DFT results

Calculations on the (101) surface plane of tetragonal Ir8Pt (I4/mmm) (6.9 Å thick film) with r²SCAN yield a mean nearest-neighbour distance of 2.580 angstrom, a slab thickness d between the centres of the outermost atoms of 5.371 angstrom and a separation of the closest pair of atoms of 2.554 angstrom.

Calculations on the (110) surface plane of tetragonal Pd3NiCu2 (P4/mmm) (8.3 Å thick film) with PBEsol yield a mean nearest-neighbour distance of 2.527 angstrom, a slab thickness d between the centres of the outermost atoms of 6.199 angstrom and a separation of the closest pair of atoms of 2.500 angstrom.

With PBEsol, we obtain for the (001) surface of NaErCl4 (P2/c) (6.8 Å film) a mean nearest-neighbour distance of 2.548 angstrom, a slab thickness d between the centres of the outermost atoms of 5.782 angstrom and a separation of the closest pair of atoms of 2.481 angstrom.

Calculations on the (010) surface plane of monoclinic Ga5PAs2Sb2 (Cm) (8.2 Å thick film) with r²SCAN yield a mean nearest-neighbour distance of 2.442 angstrom, a slab thickness d between the centres of the outermost atoms of 7.082 angstrom and a separation of the closest pair of atoms of 2.322 angstrom.

With r²SCAN, we obtain for the (100) surface plane of monoclinic Pt7Sn3 (C2/m) (22.8 Å thick film) a mean nearest-neighbour distance of 2.718 angstrom, a slab thickness d between the centres of the outermost atoms of 21.32 angstrom and a separation of the closest pair of atoms of 2.693 angstrom.

Calculations on the (010) surface plane of orthorhombic Na2AgCl3 (Immm) (11.1 Å thick film) with HSE06 yield a mean nearest-neighbour distance of 2.768 angstrom, a slab thickness d between the centres of the outermost atoms of 8.608 angstrom and a separation of the closest pair of atoms of 2.748 angstrom.

With r²SCAN, we obtain for the (110) surface plane of tetragonal Ti2TaBi (P4/mmm) (4.9 Å thick film) a mean nearest-neighbour distance of 2.704 angstrom, a slab thickness d between the centres of the outermost atoms of 3.469 angstrom and a separation of the closest pair of atoms of 2.592 angstrom.

With r2SCAN+D3(BJ), we obtain for a two-dimensional crystal of monoclinic Mo2ReSSe5 (Cm) (2L) a mean nearest-neighbour distance of 2.454 angstrom, a thickness t measured between outermost atomic centres of 9.808 angstrom and a mean interlayer spacing ⟨d⟩ of 6.410 angstrom.

With r²SCAN, we obtain for the (0001) surface plane of hexagonal NbGe2 (P6422) (11.3 Å thick film) a mean nearest-neighbour distance of 2.608 angstrom, a slab thickness d between the centres of the outermost atoms of 9.364 angstrom and a separation of the closest pair of atoms of 2.571 angstrom.

With HSE06, we obtain for the (100) surface plane of orthorhombic Al2PAs (Pmn21) (9.8 Å thick film) a mean nearest-neighbour distance of 2.360 angstrom, a slab thickness d between the centres of the outermost atoms of 8.418 angstrom and a separation of the closest pair of atoms of 2.289 angstrom.

Calculations on the (0001) surface plane of rhombohedral AgCu8 (R-3) (18.8 Å thick film) with r²SCAN yield a mean nearest-neighbour distance of 2.537 angstrom, a slab thickness d between the centres of the outermost atoms of 16.77 angstrom and a separation of the closest pair of atoms of 2.503 angstrom.

With r²SCAN, we obtain for the (10-10) surface plane of hexagonal Laves phase CeOs2 (4.6 Å thick film) a mean nearest-neighbour distance of 2.690 angstrom, a slab thickness d between the centres of the outermost atoms of 3.368 angstrom and a separation of the closest pair of atoms of 2.368 angstrom.